DFT results

## α-Al2O3 (R-3c), Ca on Al's site next to Zn on Al's site
r²SCAN results
remark: the host may rearrange around Ca_Al–Zn_Al(+1)
transition level above valence band (+1/0): 0.13 eV

## Cu2MgO4 (I41/a), O vacancy
r2SCAN with HSE06 band edges results
remark: further charges may be stable
zero phonon line (electron capture at charge +2): 1.31 eV
relaxation energy (electron capture at charge +2): 0.19 eV
mean phonon energy (electron capture at charge +2): 44 meV
lower bound on the Huang Rhys factor (electron capture at charge +2): 4.3
classical barrier to nonradiative capture (electron capture at charge +2): 1.64 eV
emission peak if radiative (electron capture at charge +2): 1.12 eV

## Heusler Pd2ZrAl (Fm-3m), (111)-oriented surface, terminated by Zr over Pd
r²SCAN results
work function: 2.74 eV

## Ce-Pt-In compound CePt4In (F-43m), (110)-oriented surface, terminated by a half-occupied layer of Pt over CePt2In
r²SCAN results
work function: 4.18 eV

## CaV0.375Zr0.625O3 (Pnma), random alloy
HSE06 results
calculated band gap: 2.77 eV

## BaCuScSe3 (barium copper scandium selenide) (Cmcm), (130)-oriented surface, terminated by Cu over Ba
r²SCAN results
outer atoms move out from slab middle (Cu): -0.51 Å

## Nb2O3 (niobium oxide) (C2/c), (110)-oriented surface, terminated by O over O and Nb
r²SCAN results
work function: 4.12 eV

## MnSn (P6/mmm), (10-11) surface, ending in 2 Mn over Sn
r²SCAN results
work function: 3.99 eV

## RhIrBr6 (rhodium iridium bromide) (C2)
r2SCAN+rVV10 results
volume: 26.0 Å³/atom

## YBO2Se (Cmc2_1), (130)-oriented surface, terminated by Se over O
r²SCAN results
calculated gap at face: 2.77 eV

## Sc3ZrO (scandium zirconium oxide) (Cm), (100)-oriented surface, terminated by a half-occupied layer of O over Zr
r²SCAN results
work function: 3.84 eV

## C10H8AgClN2 (C2/c)
HSE06 results
calculated layer band gap: 2.35 eV

## Cr2SnTeO8 (Cmmm), (010)-oriented surface, terminated by 2 O over Cr2SnTeO4
r2SCAN+U results
outer atoms move out from slab middle (O): 0.03 Å

## K2ThSeS2 (C2/m), self-trapped hole
r2SCAN+rVV10 results
trapping energy: 0.43 eV
level above valence band: 1.34 eV
distortion energy: 0.91 eV

## ZnHfN2 (zinc hafnium nitride) (I4_1/amd), (001)-oriented surface, terminated by N over ZnHf, from the bulk band edges
HSE06 results
ionization energy: 4.19 eV

## CaGa2Se4 (calcium gallium selenide) (Fddd), H_i
DD-RSH-CAM results
transition level above valence band (+1/-1): 2.24 eV
transition level below conduction band (+1/-1): 1.29 eV

## ScAl3N4 (Cm), Mg on Al's site, site 2a at 0.24 0 0.9
r2SCAN with HSE06 band edges results
zero phonon line (electron capture at charge 0): 3.93 eV
relaxation energy (electron capture at charge 0): 0.42 eV
mean phonon energy (electron capture at charge 0): 74 meV
lower bound on the Huang Rhys factor (electron capture at charge 0): 5.7
classical barrier to nonradiative capture (electron capture at charge 0): 7.31 eV
emission peak if radiative (electron capture at charge 0): 3.51 eV

## LaCuO3 (R-3c), neutral Cu vacancy, Cu-rich
r²SCAN results
formation energy: 4.02 eV

## Pb2(SO4)F2 (C2/c), (31-1)-oriented surface, terminated by O (out of PbOF) over PbF (out of PbOF) and S, from the bulk band edges
HSE06 results
ionization energy: 6.89 eV

## CdZnGe2As4 (I-4), (110) surface, ending in As over ZnGe, from the bulk band edges
HSE06 results
ionization energy: 5.27 eV

## Ba2Mn(PO4)2 (P2_1/c), (001)-oriented surface, terminated by O over Ba and PO2, from the bulk band edges
r2SCAN+U results
electron affinity: 0.27 eV

## GdV0.5Ga0.5O3 (Pnma), random alloy
r2SCAN+U results
formation energy: -3.13 eV/atom

## AgBSe2 (I-42d), V_Ag⁰, Ag-rich
r²SCAN results
unrelaxed formation energy: 0.57 eV

## Sb8Se3S9 (P-1), (011) surface, ending in 2 S over Se, from the bulk band edges
r2SCAN+rVV10 results
ionization energy: 6.01 eV